With r2SCAN, we obtain for a 2D form of TaMoSeS3 a ⟨d_NN⟩ of 2.451 Å, a thickness between the outermost atoms of 3.242 Å, a cell parameter a of 3.310 Å, a lattice constant b of 5.734 Å, a mean Se–neighbor distance (3 nearest neighbors) of 2.573 Å and a mean S–neighbor distance (3 nearest neighbors) of 2.437 Å.
Calculations on the (100) surface of In2AlAs3 [I-4m2] (8.5 Å film) with PBE yield a ⟨d_NN⟩ of 2.568 Å, a vertical distance between the film's topmost and bottommost nuclei of 7.014 Å and a minimum interatomic distance of 2.455 Å.
Calculations on B2NP(11-20) surface [R3m, No. 160] (film thickness 7.2 Å) with PBEsol yield a ⟨d_NN⟩ of 1.630 Å, a vertical distance between the film's topmost and bottommost nuclei of 6.606 Å and a minimum interatomic distance of 1.475 Å.
With PBE, we obtain for LiBiO3(11-20) surface [R-3c, No. 167] (film thickness 10.9 Å) a ⟨d_NN⟩ of 1.970 Å, a vertical distance between the film's topmost and bottommost nuclei of 10.32 Å and a minimum interatomic distance of 1.879 Å.
With PBE, we obtain for Ru(001) surface [Fm-3m, No. 225] (film thickness 21.0 Å) a ⟨d_NN⟩ of 2.643 Å, a vertical distance between the film's topmost and bottommost nuclei of 18.87 Å and a minimum interatomic distance of 2.598 Å.
With PBEsol, we obtain for the (100) surface of CsMnP [P4/nmm] (5.7 Å film) a ⟨d_NN⟩ of 2.624 Å, a vertical distance between the film's topmost and bottommost nuclei of 5.119 Å and a minimum interatomic distance of 2.192 Å.
Calculations on CoPd(11-20) surface [R-3m, No. 166] (film thickness 9.2 Å) with PBEsol yield a ⟨d_NN⟩ of 2.483 Å, a vertical distance between the film's topmost and bottommost nuclei of 8.011 Å and a minimum interatomic distance of 2.330 Å.
Calculations on the (11-20) surface of MgZnO2 [R-3m] (9.1 Å film) with PBE yield a ⟨d_NN⟩ of 2.053 Å, a vertical distance between the film's topmost and bottommost nuclei of 7.521 Å and a minimum interatomic distance of 2.000 Å.
Calculations on VTiO4(100) surface [Cmmm, No. 65] (film thickness 9.8 Å) with PBE yield a ⟨d_NN⟩ of 1.869 Å, a vertical distance between the film's topmost and bottommost nuclei of 8.983 Å and a minimum interatomic distance of 1.783 Å.
With LDA, we obtain for Pd2PtCo3O6(100) surface [C2/m, No. 12] (film thickness 12.7 Å) a ⟨d_NN⟩ of 1.844 Å, a vertical distance between the film's topmost and bottommost nuclei of 12.18 Å and a minimum interatomic distance of 1.667 Å.
With PBEsol, we obtain for NaPb(110) surface [P4/mmm, No. 123] (film thickness 4.8 Å) a ⟨d_NN⟩ of 3.243 Å, a vertical distance between the film's topmost and bottommost nuclei of 2.853 Å and a minimum interatomic distance of 3.079 Å.
Calculations on a (100) film of NbWO4 (about 11 Å thick ({110} on the underlying tetragonal axes), with Se for the outermost O) with PBE yield a ⟨d_NN⟩ of 2.074 Å, a thickness between the outermost atoms of 11.71 Å and a separation between a replacement atom and the closest atom in the rest of the thin film of 2.629 Å.
Calculations on LaYO3(10-10) surface [R32, No. 155] (film thickness 5.2 Å) with r2SCAN yield a ⟨d_NN⟩ of 2.199 Å, a vertical distance between the film's topmost and bottommost nuclei of 4.463 Å and a minimum interatomic distance of 2.077 Å.
With PBEsol, we obtain for the (10-10) surface of Ti2Ga [P63/mmc] (7.7 Å film) a ⟨d_NN⟩ of 2.571 Å, a vertical distance between the film's topmost and bottommost nuclei of 6.460 Å and a minimum interatomic distance of 2.545 Å.
Calculations on a (0001) film of AuAg3 (about 10 Å thick, with In for the outermost Ag) with PBE yield a ⟨d_NN⟩ of 2.926 Å, a thickness between the outermost atoms of 7.630 Å and a separation between a replacement atom and the closest atom in the rest of the thin film of 2.929 Å.
With PBEsol, we obtain for NiCuAl(11-20) surface [P3m1, No. 156] (film thickness 8.0 Å) a ⟨d_NN⟩ of 2.395 Å, a vertical distance between the film's topmost and bottommost nuclei of 7.048 Å and a minimum interatomic distance of 2.310 Å.
With LDA, we obtain for the (100) surface of ZrTiO4 [I-4m2] (3.9 Å film) a ⟨d_NN⟩ of 1.887 Å, a vertical distance between the film's topmost and bottommost nuclei of 3.145 Å and a minimum interatomic distance of 1.777 Å.
With PBE+D3(BJ), we obtain for a 2D form of BeSiCTe [R3m, No. 160] (layer count 4) a ⟨d_NN⟩ of 2.020 Å, a thickness between the outermost atoms of 22.36 Å and an average spacing between adjacent layers of 6.286 Å.
Calculations on the (10-10) surface of wurtzite InAs [P63mc] (3.7 Å film) with r2SCAN yield a ⟨d_NN⟩ of 2.599 Å, a vertical distance between the film's topmost and bottommost nuclei of 1.978 Å and a minimum interatomic distance of 2.599 Å.
With PBEsol, we obtain for BiSb3SeTe5(010) surface [Cm, No. 8] (film thickness 8.5 Å) a ⟨d_NN⟩ of 2.766 Å, a vertical distance between the film's topmost and bottommost nuclei of 8.860 Å and a minimum interatomic distance of 2.559 Å.
Calculations on the (11-20) surface of PbSnSSe [R3m] (6.4 Å film) with PBE yield a ⟨d_NN⟩ of 2.652 Å, a vertical distance between the film's topmost and bottommost nuclei of 4.189 Å and a minimum interatomic distance of 2.538 Å.
Calculations on Pt(111) surface [Fm-3m, No. 225] (film thickness 20.5 Å) with PBEsol yield a ⟨d_NN⟩ of 2.763 Å, a vertical distance between the film's topmost and bottommost nuclei of 18.07 Å and a minimum interatomic distance of 2.760 Å.
Calculations on InCu3O2(0001) surface [R-3m, No. 166] (film thickness 9.8 Å) with PBEsol yield a ⟨d_NN⟩ of 1.917 Å, a vertical distance between the film's topmost and bottommost nuclei of 7.965 Å and a minimum interatomic distance of 1.816 Å.
With PBE, we obtain for bcc Ta(111) surface (film thickness 9.6 Å) a ⟨d_NN⟩ of 2.727 Å, a vertical distance between the film's topmost and bottommost nuclei of 8.002 Å and a minimum interatomic distance of 2.608 Å.